formula; space group; theory; result
PuBiY2O8; Cmmm; DFT-r2SCAN; "conduction-band density-of-states effective mass 12 m_0; conduction-band effective DOS at 300 K 1e+21 per cm³; gap to the next-higher conduction band in the same spin channel 0.02 eV; m_h* 0.74 m_0; hole density-of-states effective mass 3.4 m_0; effective density of states for holes at T = 300 K 1.6e+20 per cm³"
PaCo2Rb2O6; Cm; r2SCAN+U; "conduction-band density-of-states effective mass 14 m_0; conduction-band effective DOS at 300 K 1.3e+21 per cm³; gap to the next-higher conduction band in the same spin channel 0.00 eV; energy of the opposite-spin conduction band minimum above the CBM 1.40 eV; m_h* 4.2 m_0; hole density-of-states effective mass 4.4 m_0"